Simulation summary

CrTiZrN3 (I4mm), O substituting for N (next to 4 Cr, 1 Ti and 1 Zr), 1 in 15; PBEsol+DMFT; largest lasting moment of a d shell in the paramagnet: 2.644 μB; largest instantaneous moment of a d shell: 3.025 μB
Ir3Co (#187), substitutional Al on the Co site, 1/9 substitution; PBEsol+DMFT (remark: doubtful: differences from other cells or methods may come from unequal k-meshes, smearings or other settings); largest lasting moment of a d shell in the paramagnet: 0.699 μB; largest instantaneous moment of a d shell: 1.621 μB
K2MnH6 (#225); PBEsol+DMFT; largest lasting moment of a d shell in the paramagnet: 3.263 μB; largest instantaneous moment of a d shell: 3.421 μB
CoPt(10-10) surface (#164), 6.9 Å thick film; PBEsol+DMFT (remark: doubtful: the cells may differ in a second way, such as a distortion that only some of them made, so their differences needn't come from the stated change); largest lasting moment of a d shell in the paramagnet: 1.602 μB; largest instantaneous moment of a d shell: 1.909 μB; mass enhancement of the quasiparticles: 3.159
orthorhombic perovskite CaTiO3, substitutional Mo on the Ti site, 25% Mo doping; PBEsol+DMFT; largest lasting moment of a d shell in the paramagnet: 1.532 μB; largest instantaneous moment of a d shell: 2.026 μB
Nb2WMoSe8 (P3m1); PBEsol+DMFT; largest lasting moment of a d shell in the paramagnet: 0.263 μB; largest instantaneous moment of a d shell: 1.768 μB
double perovskite NaLaFeWO6, substitutional Lu on the La site, 1/4 substitution; PBEsol+DMFT; largest lasting moment of a d shell in the paramagnet: 3.800 μB; largest instantaneous moment of a d shell: 3.834 μB
FeAsSe (P21/c); PBEsol+DMFT; largest lasting moment of a d shell in the paramagnet: 0.000 μB; largest instantaneous moment of a d shell: 1.598 μB
La2ScPdO6 (C2/m); PBEsol+DMFT; largest lasting moment of a d shell in the paramagnet: 0.745 μB; largest instantaneous moment of a d shell: 1.178 μB
Nb3W2Mo2 (#69); PBEsol+DMFT; largest lasting moment of a d shell in the paramagnet: 0.116 μB; largest instantaneous moment of a d shell: 1.744 μB; mass enhancement of the quasiparticles: 1.073
Co2B (#140), substitutional Mo on the Co site, 1/16 substitution; PBEsol+DMFT; largest lasting moment of a d shell in the paramagnet: 0.585 μB; largest instantaneous moment of a d shell: 1.733 μB
SrPd2SnP (#42); PBEsol+DMFT; largest lasting moment of a d shell in the paramagnet: 0.014 μB; largest instantaneous moment of a d shell: 0.678 μB; mass enhancement of the quasiparticles: 1.013
CuFe2S3 (#62); PBEsol+DMFT; largest lasting moment of a d shell in the paramagnet: 0.597 μB; largest instantaneous moment of a d shell: 1.918 μB; mass enhancement of the quasiparticles: 1.596
L21 Co2FeAl; PBEsol+DMFT; largest lasting moment of a d shell in the paramagnet: 2.567 μB; largest instantaneous moment of a d shell: 2.778 μB
V8N (P42/mnm), (100) surface, 4.3 Å film; PBEsol+DMFT; largest lasting moment of a d shell in the paramagnet: 0.673 μB; largest instantaneous moment of a d shell: 2.083 μB; mass enhancement of the quasiparticles: 1.563
TiCoPdGa (#216), substitutional Hg on the Ga site, 1/8 substitution; PBEsol+DMFT; largest lasting moment of a d shell in the paramagnet: 0.652 μB; largest instantaneous moment of a d shell: 1.592 μB
NbIr (#123), substitutional Mn on the Nb site, 1/16 substitution; PBEsol+DMFT; largest lasting moment of a d shell in the paramagnet: 0.551 μB; largest instantaneous moment of a d shell: 2.159 μB
TaNbCo2P2 (Pmn21); PBEsol+DMFT; largest lasting moment of a d shell in the paramagnet: 0.153 μB; largest instantaneous moment of a d shell: 1.707 μB; mass enhancement of the quasiparticles: 1.234
B2 VRu, substitutional K on the vanadium site, 1/16 substitution; PBEsol+DMFT; largest lasting moment of a d shell in the paramagnet: 0.500 μB; largest instantaneous moment of a d shell: 1.921 μB
HfCrP(10-10) surface (#189), 11.4 Å thick film; PBEsol+DMFT; largest lasting moment of a d shell in the paramagnet: 2.328 μB; largest instantaneous moment of a d shell: 2.918 μB
HfNi2Si2 (#139), substitutional Cu on the Si site, 1/10 substitution; PBEsol+DMFT; largest lasting moment of a d shell in the paramagnet: 0.081 μB; largest instantaneous moment of a d shell: 0.980 μB
RuAl6Si2 (#157), neutral vacant Si site, periodic cell with 27 atoms; PBEsol+DMFT; largest lasting moment of a d shell in the paramagnet: 0.055 μB; largest instantaneous moment of a d shell: 1.345 μB
TiIrSi (#187); PBEsol+DMFT; largest lasting moment of a d shell in the paramagnet: 0.202 μB; largest instantaneous moment of a d shell: 1.608 μB; mass enhancement of the quasiparticles: 1.162
Pb2ZrNbO6 (#160), substitutional Ag on the Pb site (site 1 of 2), 1/8 substitution; PBEsol+DMFT; largest lasting moment of a d shell in the paramagnet: 0.307 μB; largest instantaneous moment of a d shell: 1.434 μB